- Hf1 N4 Ti2 Zr1 (Pmmm): r²SCAN cell length a 3.128 Å, cell parameter along the b axis 4.413 Å, unit cell dimension c 6.259 Å, density 8.101 g/cm3, ⟨dNN⟩ 2.194 Å
- Ge4 Sc1 Zr1 (F-43m): r²SCAN+SOC ΔEf -0.02 eV per atom
- MoSi2-type Au2Al (I4/mmm), +1% biaxial strain in the (001) plane: SOGGA near-Fermi-level density of states (DOS, window half-width ≈ 0.2 eV) 0.248 states/eV per atom, average vF 11.27 10⁵ m/s, E_strain 1.600 meV atom⁻¹, mean in-plane stress (negative in compression) 1.585 GPa
- C1 Ge1 Pb10 (P3m1): M06-SX computed bandgap 0.00 eV